First-principles data

Task: estimate the r²SCAN+rVV10 result for MeOH adsorbed on amorphous SiO2 with 4.1 Si-CH3 per nm² (coverage 0.69 per nm², intact) (remark: not checked against measurements; one small patch, and a learned potential made the glass).
Answer: adsorption energy E_ads (negative = exothermic) -0.43 eV

Task: estimate the ωB97M-V//r²SCAN+rVV10 result for the reaction Zr* + 4 F* + 2 Zn(C2H5)2(g) → Zr vacancy + ZrF2(C2H5)2(g) + 2 ZnF(C2H5)(g) at a top Zr atom (originally bonded to 6 F) on β-phase ZrF4(100) (1.54 nm² cell) (remark: r2SCAN+rVV10 missed its lab check on which materials etch).
Answer: energy change of the overall reaction per etched atom 5.89 eV

Q: What does harmonic transition-state theory on r²SCAN+rVV10//rev-vdW-DF2 give for AlH3(N(CH3)3)* → AlH3* + N(CH3)3* on the Mo(110) surface (remark: the same calculation in rev-vdW-DF2 missed its lab check on barriers; the barrier may be too low, as DFT didn't follow the whole path; it probably has a faster way to split)?
A: The log10 k_fwd (s⁻¹) at 200 °C is -2.2, the log10 k_fwd (s⁻¹) at 300 °C is 0.4, the log10 k_fwd (s⁻¹) at 400 °C is 2.3, the log10 of the reverse rate coefficient in s⁻¹ per surface site at 300 °C, for unit coverages of the reacting species is 5.3 and the log10 of the fraction of gas-phase collisions with the surface that lead to reaction at 300 °C is 0.0.

Task: estimate the r²SCAN with half a core hole result for an O atom (neighbours Ga at 1.82 Å (which has 4 O), Zn at 1.91 Å (4 O), In at 2.18 Å (6 O)) in non-crystalline In–Ga–Zn oxide with [In]:[Ga]:[Zn] = 2:1:1 (defect-free, quenched sample 3, 1 eV broadening, energy scale calibrated to ZnO's measured peak) (remark: such values missed their lab check; a learned potential made the glass).
Answer: onset energy of the oxygen K-edge NEXAFS spectrum at the 0.25 Mb level 531.86 eV, intensity-weighted mean energy of the O K-edge absorption (528–548 eV) 538.76 eV, O K-edge XANES peak energy (peak 1 of 4) 533.8 eV, O K-edge NEXAFS peak energy (2nd peak out of 4) 535.4 eV, energy of the 3rd of 4 absorption maxima at the oxygen K edge 538.3 eV and energy position of peak 4 of 4 in the O K-edge X-ray absorption near-edge structure 546.1 eV

Task: estimate the r²SCAN+rVV10 result for the band of the symmetric C-H stretch of CH3 bonded to N (one mode per cell) at the reacting site after the step N-H* + Hf(NEtMe)4 → N-Hf(NEtMe)3* + HNEtMe on NH2/H-terminated AlN(10-10) (one NH2 on each surface Al, one H on each surface N) (0.9 nm² cell) (remark: noisy force constants; the product may have lower forms).
Answer: Cartesian spring constant between the bonded atoms along the internuclear axis 26.5 eV/Å²

Task: estimate the r²SCAN-D4//ωB97X-D3(BJ) result for the product-complex minimum on the gas-phase potential energy surface for the protolysis ZrF4 + HCl → ZrClF3 + HF (singlet) (remark: not checked against measurements).
Answer: relative enthalpy at 298 K (vs. separated reactants) -14.1 kJ/mol

Q: What does ωB97X-D3(BJ) give for gaseous ZrCl2(NMe2)⁺ (singlet, cation of: dichloro(dimethylamido)zirconium)?
A: The zero-point energy EZP is 2.321 eV.

Q: What does PBEsol on rescaled r²SCAN geometries give for decohesion between adjacent (211) planes in cubic BaF2 (Fm-3m) (fluorite-type structure, cut between atomic planes 1.26 Å apart, with Ba and F outermost on both sides) (remark: not checked against measurements)?
A: The Griffith work of fracture after relaxation in a 1×1 in-plane cell (both fracture surfaces together) is 0.951 J/m², the rigid decohesion energy (sum over both surfaces, no relaxation) is 1.825 J/m² and the critical stress σc for rigid cleavage, estimated at the r²SCAN peak-stress opening is 8.84 GPa.